## Sc6Ru5Si (Cmmm, No. 65)
DFT (r2SCAN) results
shear modulus: 61.9 GPa
Young's modulus: 162 GPa
Poisson ratio: 0.31
density: 6.75 g/cm³
hydrostatic bulk modulus: 144 GPa
universal anisotropy index: 0.04

## LaPd2ZnGa (I-4m2, No. 119)
DFT (r2SCAN) results
field gradient Vzz (Ga): -2.82 ×10²¹ V/m²
field gradient's asymmetry (Ga): 0.00
quadrupole coupling size (Ga): 11.7 MHz
highest NQR line (Ga): 5.83 MHz